Computed values

We ran r²SCAN+rVV10 on α-In2Se3-type monolayer Al2Se2Te (Se-Al-Se-Al-Te, bottom to top) (polar form with its fourfold metal at the bottom, uniform polarization reversal at fixed lattice) (remark: not checked against measurements) and found that its ferroelectric switching barrier from the polar form is 247.48 meV per 5-atom cell and its Eb (reversed → polar) is 163.06 meV per 5-atom cell.